{"formula": "gamma-GaSe", "sg": "R3m, No. 160", "xc": "PBE+D3(BJ)", "lowest optical phonon frequency at Γ (imaginary shown as negative) [cm^-1]": 53.59}
{"formula": "rhombohedral TiBaO3", "case": "ε = +2% along [0001], all other strain components zero", "expt.": "unstrained TiBaO3 (P4mm): electronic permittivity = 5.76 (approximate, square of visible refractive index 2.4); unstrained TiBaO3 (phase not stated): refractive index = 2.4 (single crystal, at 589 nm, described as isotropic); unstrained TiBaO3 (tetragonal, P4mm): size of the birefringence = 0.055 (single crystal, at 589 nm, 298 K, optically negative, nc < na)", "xc": "PBE", "lowest optical phonon frequency at Γ (imaginary shown as negative) [cm^-1]": 146.1, "direction-averaged optical dielectric constant": 5.321, "static refractive index n(0) averaged over directions": 2.307, "birefringence (n_e − n_o)": -0.158}
{"formula": "AgLiO", "sg": "P63/mmc", "xc": "MACE-MPA-0 (machine-learned potential)", "lowest optical phonon frequency at Γ (imaginary shown as negative) [cm^-1]": 48.92}
{"formula": "ordered Ge0.75Si0.25", "sg": "P-4m2, No. 115", "case": "-1% equibiaxial strain in (100)", "xc": "GFN1-xTB (tight binding)", "lowest optical phonon frequency at Γ (imaginary shown as negative) [cm^-1]": 65.46}
{"formula": "GaIn2PSb2", "sg": "Imm2, No. 44", "case": "+1.8% [100]/[001] shear strain", "xc": "PBE", "lowest optical phonon frequency at Γ (imaginary shown as negative) [cm^-1]": 37.94}
{"formula": "NbAlBa2O6", "sg": "Fm-3m, No. 225", "xc": "MACE-MPA-0 (machine-learned potential)", "lowest optical phonon frequency at Γ (imaginary shown as negative) [cm^-1]": 130.3}
{"formula": "AlGaIn2O6", "sg": "Cm, No. 8", "xc": "PBEsol", "lowest optical phonon frequency at Γ (imaginary shown as negative) [cm^-1]": 40.71, "direction-averaged optical dielectric constant": 4.430, "static refractive index n(0) averaged over directions": 2.105}
{"formula": "Pb2Cd2SnS5", "sg": "R3m", "xc": "PET-OMAD-S (machine-learned potential)", "lowest optical phonon frequency at Γ (imaginary shown as negative) [cm^-1]": 38.97}
{"formula": "MoSSe", "case": "sheet, +3% biaxial strain in its plane", "xc": "WC", "lowest optical phonon frequency at Γ (imaginary shown as negative) [cm^-1]": 200.0}
{"formula": "InCu2ScO4", "sg": "C2/m, No. 12", "xc": "SevenNet-0 (machine-learned potential)", "lowest optical phonon frequency at Γ (imaginary shown as negative) [cm^-1]": 59.32}
{"formula": "ordered Ge0.875Si0.125", "sg": "Pmm2, No. 25", "case": "-1.5% equibiaxial strain in (100)", "xc": "PBEsol", "lowest optical phonon frequency at Γ (imaginary shown as negative) [cm^-1]": 66.81}
{"formula": "CdZn4S3Se2", "sg": "R3m", "xc": "PBEsol", "lowest optical phonon frequency at Γ (imaginary shown as negative) [cm^-1]": 33.52}
{"formula": "AuIn2Sb3", "sg": "Imm2, No. 44", "xc": "r2SCAN", "lowest optical phonon frequency at Γ (imaginary shown as negative) [cm^-1]": 31.64}
{"formula": "NiCd2H4", "sg": "Cmmm, No. 65", "xc": "PET-OMat-S (machine-learned potential)", "lowest optical phonon frequency at Γ (imaginary shown as negative) [cm^-1]": -507.6}
{"formula": "BiSn5Cu3Au3", "sg": "P3m1, No. 156", "xc": "PET-OMAD-S (machine-learned potential)", "lowest optical phonon frequency at Γ (imaginary shown as negative) [cm^-1]": 33.13}
{"formula": "Ga2PAs", "sg": "P-4m2", "xc": "PET-OMAD-S (machine-learned potential)", "lowest optical phonon frequency at Γ (imaginary shown as negative) [cm^-1]": 64.72}